Computed values

Compound & Space group & System & Method & γ$_{surf}$ [J/m²] \\
\hline
Cd1 Pb1 S1 Se1(11$\bar{2}$0) & R3m & 8.2 Å thick & GGA-PBEsol & 0.39 \\
HfPdSi & Pnma & (001) surface, 15.0 Å film & GGA-PBEsol & 2.63 \\